DFT results

formula & space group & method & shear modulus [GPa] & Young's modulus [GPa] \\
\hline
Ga₇Pd₁₂Sr₂ & P6̄ & DFT-r2SCAN & 32 & 88 \\
ZrTeS & P3̄m1 & r2SCAN+rVV10 & 21 & 52 \\